Simulation summary

GGA-PBEsol gives a neutral P-on-In antisite (next to 4 P) in In3P2Sb (P3m1) (24-atom cell) a mean outward displacement of first-shell atoms from the defect site of -0.216 angstrom and a maximum host-atom displacement of 0.323 angstrom.